Computed values

cubic hafnium dihydride
functional: PBEsol
mean carrier speed at the Fermi energy: 2.858 10⁵ m/s